First-principles data

| Formula | Symmetry | System | Functional | Remark | Result | measured |
|---|---|---|---|---|---|---|
| ZrTiTe4 | P2/m | +5.4% shear strain between [010] and [100] | rVV10 | - | DOS within ~0.2 eV of EF 0.387 states/eV per atom; strain energy per atom 4.247 meV atom⁻¹; shear stress τ 0.833 GPa | - |
| WVNbZr | F4̄3m | - | MACE-MPA-0 (machine-learned potential) | - | mean atomic volume 17.4 Å³/atom | - |
| AuNiSr₄ | P4/mmm | - | MACE-MPA-0 (machine-learned potential) | - | formation energy from the elements -0.20 eV/atom | - |
| ordered MgS₀.₂₅Se₀.₇₅ | Pm3̄m | +1.6% [110] uniaxial strain | r2SCAN | - | wavenumber of the lowest-lying optical phonon at the Brillouin zone centre (negative if imaginary) 71.49 cm-1 | - |
| BiCaNa | F4̄3m | - | SCAN | - | electron band mass 0.14 m_e | - |
| FeMgF₆ | R3̄ | +2.4% (0001) biaxial strain, out-of-plane dimension fixed | r2SCAN | doubtful: two programs disagree under PBEsol | mean nearest-neighbour distance 1.854 Å | - |
| CdK₂GeS₄ | C2 | - | PBEsol | - | vt (polycrystal) 1.794 km s⁻¹; θD from the mean sound velocity 201.4 K | - |
| Na₂KBN₂ | I4/mmm | - | DD-r²SCANH | - | theoretical VBM–CBM gap 4.47 eV | - |
| AuMoFr₂I₆ | Fm3̄m | - | r2SCAN | - | mean atomic volume 40.3 Å³/atom | - |
| PtHf₂Se₃Te₃ | Cm | - | vdW-DF-C09 | doubtful: it includes the strain energy of another functional's geometry | formation energy from the elements -0.81 eV/atom | - |
| beta-silicon nitride | - | biaxial ε∥ = +0.5%, (0001) plane | HSE06+BSE | - | binding energy of the lowest Q = 0 exciton 0.429 eV; index of refraction at 589 nm (excitons included) 2.056 | Si3N4 (β, P63/m): refractive index = 2.05 (at 589 nm, least principal value, depends strongly on additives or impurities); unstrained Si3N4 (γ, spinel, Fd-3m): exciton binding energy = 0.65 eV (approximate) |
| Sc₆Mg₂N | Fm3̄m | - | optB88-vdW | - | mean atomic volume 20.9 Å³/atom | - |